With PET-OMat-S (machine-learned potential), we obtain for a W-on-Ta substitution (W_{Ta}) in tetragonal CrMo2TaN2 [P4mm] (site fraction 1/4) a substitutional energy of 1.82 eV.